formula	case	theory	remark	saddle-point energy relative to the initial site, ZPE not included [eV]
outward diffusion of P at the Si/Ti-terminated C54-TiSi2(131) surface	axes a < b < c, 1.4 P atoms/nm², from its most stable site up to 2.15 Å deep to that on the surface	RPBE on rescaled rev-vdW-DF2 geometries	not checked against measurements; a host atom moved far off its site; metastable, as a structure with a displaced host atom lies over 1 eV lower; the saddle leads to a state with a displaced host atom; not the effective barrier, as the route passes a lower minimum that would trap the atom	0.13
migration of the N atom deeper into Ir at its (111) surface	1.7 N/nm², most stable site at depth ≤ 2.15 Å → most stable site at 2.15–4.3 Å depth	r2SCAN+rVV10 on rescaled rev-vdW-DF2 geometries	not checked against measurements; not the effective barrier, as the route passes a lower minimum that would trap the atom	3.65
near-surface H out-diffusion in Ru(10-11)	H overlayer of areal density 15.1 nm⁻² (10 atoms per cell), most weakly held atom rising from its optimal site 2.15 to 4.3 Å beneath the surface to its optimal site no more than 2.15 Å beneath it, remainder left adsorbed	r2SCAN+rVV10 on rescaled rev-vdW-DF2 geometries	not checked against measurements; not the effective barrier, as the route passes a lower minimum that would trap the atom	0.60
outward diffusion of oxygen at the Ni-terminated δ-Ni2Si(100) surface	axes b < a < c, outward move of the weakest-bound O from an adlayer of 9.6 atoms/nm² (5 per cell), from its most stable site no more than 2.15 Å below the surface to the most stable surface site, other O atoms left on the surface	rev-vdW-DF2	not checked against measurements; a host atom moved far off its site; metastable, as a structure with a displaced host atom lies lower; magnetic, but relaxed without spin; the highest saddle may be that of a move along the surface; the saddle leads to a state with another adatom moved; not the effective barrier, as the route passes a lower minimum that would trap the atom	-0.03
in-diffusion of H at N-terminated ε-TaN(10-11)	adsorbed hydrogen at 9.5 atoms per nm² (8 per cell), only the most loosely bound atom below the surface, moving from its most favorable site at most 2.15 Å deep to the most favorable one between 2.15 and 4.3 Å deep	r2SCAN+rVV10 on rescaled rev-vdW-DF2 geometries	not checked against measurements; not the effective barrier, as the route passes a lower minimum that would trap the atom	2.25